Nb4CN3 (space group Pm-3m)
functional: rVV10
remark: doubtful: the cell and its end members may not have kept one structure
excess enthalpy over a mechanical mixture of Fm3̄m NbC and Fm3̄m NbN: -2.606 meV atom⁻¹

rhombohedral bismuth (0001), slab thickness = 7.8 Å
functional: r2SCAN+D4
density of electronic states g(E) within roughly 0.2 eV on either side of the Fermi level: 0.146 states/eV per atom

IrRu (100) (space group C2/m), slab thickness = 13.2 Å
functional: revPBE
electron work function: 5.22 eV

MgCaC₂N₄ (010) (space group C2/m), slab thickness = 6.9 Å
functional: DFT (PBEsol)
CBM depth below vacuum: 1.70 eV

δ-tungsten mononitride (112̄0) (space group P6̄m2), slab thickness = 8.5 Å
functional: DFT (PBEsol)
surface energy: 2.04 J/m2

Ga₂Al₂P₃As (space group Amm2)
functional: DFT (r2SCAN)
remark: doubtful: it includes the strain energy of another functional's geometry
excess enthalpy over a mechanical mixture of Amm2 Ga₄P₃As and Amm2 Al₄P₃As: 3.666 meV atom⁻¹

pyrite-type CdS2 (space group Pa-3), Se substituting for S, 1 in 16
functional: PBE0
calculated widest band gap in the vicinity of the Fermi level: 2.842 eV
calculated electronic gap between occupied and empty levels: 2.842 eV

trigonal barium disilicide (112̄0) (space group P3̄m1), slab thickness = 12.2 Å
functional: DFT (r2SCAN)
electron work function: 2.96 eV